First-principles data

Calculations on Ba2Sn2S3O3 (#69) with PBEsol (remark: doubtful: the cell and its end members may not have kept one structure) yield an enthalpy of mixing ΔH_mix from the Pm-3m end members BaSnO3 and BaSnS3 of 130.7 meV/atom.